r²SCAN predicts that Pr3Co3Ga (space group Cmcm) has a bulk elastic modulus of 67 GPa. r²SCAN gives Rh3V12Si (space group Pmmm) a ΔH_f of -0.40 eV per atom. r2SCAN+rVV10 gives C10H16MnO9S (space group P21) a paramagnetic Curie–Weiss temperature of -1.4 K. r2SCAN+rVV10 predicts that LiCs2AsS4 (space group Fddd) has an electron effective mass m* of 1.10 m_e. r²SCAN predicts that InFe4Sb12 (space group Im-3) has an electronic DOS at the Fermi energy of 0.21 per eV per atom. r²SCAN gives Ti3ZnAl2 (space group P4/mmm) a bulk elastic modulus of 118 GPa. r2SCAN+rVV10 predicts that SnBi2Te4 (space group Cmcm) has a cell volume per atom of 34.6 Å3/atom. r2SCAN+rVV10 predicts that AcCe2Cs3S6 (space group C2/m) has an electron effective mass m* of 0.67 m_e. HSE gives MnK2RbH6 (space group Fm-3m) a computed lowest direct bandgap of 2.37 eV. r2SCAN+U gives NiSnTeO6 (space group P-31c) an occupation n_5s per Te atom of 0.7, a mean energy of the filled tellurium 5s states measured from the valence band edge of -10.04 eV, an occupation n_5p per Te atom of 1.2, a mean energy of the filled tellurium 5p states measured from the valence band edge of -5.96 eV, an occupation n_2p per O atom of 5.1 and a mean energy of the filled oxygen 2p states measured from the valence band edge of -3.01 eV. HSE predicts that CsNaTcI6 (space group P312) has a computed lowest direct bandgap of 2.21 eV. r²SCAN gives DyRh2Si2 (space group I4/mmm) a width of the photon-energy range with hyperbolic dispersion of 0.00 eV and an absorptive part ε_2 of the interband dielectric function averaged from 800 to 2500 nm of 32. r²SCAN predicts that GaInTi4N2 (space group P-6m2) has a bare Drude plasma energy of 3.26 eV, a minimum unscreened plasma energy over polarizations of 2.48 eV, a lowest-energy plasmon of 14.77 eV, a solar-weighted absorptance of an optically thick sample of 46 %, a luminous transmittance of a 10 nm thick film of 20 % and a width of the photon-energy range with hyperbolic dispersion of 0.00 eV. r²SCAN gives GaRh2La (space group Pmmn) a L* of 79, a color coordinate a* of 1, a CIE b* of 4 and a colour coordinate C* (CIELAB) of 4. r²SCAN predicts that 119Sn Mössbauer spectroscopy of Sn2SrF6 (space group C2/c) has a Sn isomer shift relative to CaSnO3 or SnO2 of 3.26 mm/s, a ΔE_Q(Sn) of 1.83 mm/s, a V_zz at the Sn nucleus of -21.7 ×10²¹ V/m² and a η of the EFG at Sn of 0.35. r²SCAN predicts that Ga3RhZr3Ge2 (space group P-62m) has a real permittivity ε′ at 633 nm of 5.3 and an imaginary dielectric function ε_2(633 nm) of 23.